DFT results

Q: What does SevenNet-0 (machine-learned potential) give for Pd3Pt4Si (space group I4/mmm)?
A: The bulk modulus K is 194 GPa.

Task: estimate the HSE12s result for Zn3Co4Fe (space group P4/mmm).
Answer: D(E) averaged from about 0.2 eV below to about 0.2 eV above E_F 0.249 states/eV per atom, spin polarisation near the Fermi level -22.49 % and largest local magnetic moment (spin contribution) 3.603 Bohr magnetons